Simulation summary

## Ba3Sr2CaO6 (C2/m, #12)
r2SCAN results
main component Vzz of the EFG tensor at Sr: 4.35 ×10²¹ V/m²
quadrupole asymmetry parameter for strontium: 0.02
Sr quadrupolar coupling magnitude: 32.1 MHz
highest-frequency Sr NQR line: 5.35 MHz
main component Vzz of the EFG tensor at Ca: 0.82 ×10²¹ V/m²
quadrupole asymmetry parameter for calcium: 0.19

## LaPd2Au (R-3m, #166)
r2SCAN results
mean atoms-in-molecules (AIM) charge on La: 1.65 e
mean atoms-in-molecules (AIM) charge on Pd: -0.52 e
mean atoms-in-molecules (AIM) charge on Au: -0.61 e

## BaNiIn4 (Cmcm, #63)
r2SCAN results
mean atoms-in-molecules (AIM) charge on Ba: 1.12 e
mean atoms-in-molecules (AIM) charge on Ni: -0.61 e
mean atoms-in-molecules (AIM) charge on In: -0.13 e

## C24H16F4N2O4 (P-1, #2)
r2SCAN+rVV10 results
formation energy from the elements: -0.32 eV per atom

## distorted-rutile NbO2 (I4_1/a, #88)
r2SCAN results
band-gap shift per unit pressure: 0.2 meV/GPa
theoretical slope of Eg versus the natural logarithm of volume: -0.06 eV
theoretical direct-gap volume deformation potential aV: 0.61 eV
hydrostatic bulk modulus: 237 GPa
measured: bulk modulus = 234.55 GPa (tetragonal, 298 K, isothermal, Hill average from single-crystal constants, ultrasonic pulse)

## perovskite CoInO3 (Pnma, #62)
r2SCAN+U results
electron effective mass along b: 1.1 m0
electron effective mass me* along the c direction: 1.6 m0
a-axis electron effective mass: 1.8 m0

## La2Ge2Bi (P4/mbm)
r2SCAN+rVV10 results
intensity reflection coefficient at 450 nm: 52 %
intensity reflection coefficient at 550 nm: 56 %
intensity reflection coefficient at 633 nm: 55 %
intensity reflection coefficient at 650 nm: 54 %

## BaAg(SO4)2 (C2/m, #12)
r2SCAN results
G: 16.3 GPa
E: 43.5 GPa
transverse contraction ratio: 0.34
theoretical density: 4.01 g/cc
hydrostatic bulk modulus: 34.5 GPa
universal anisotropic index: 4.2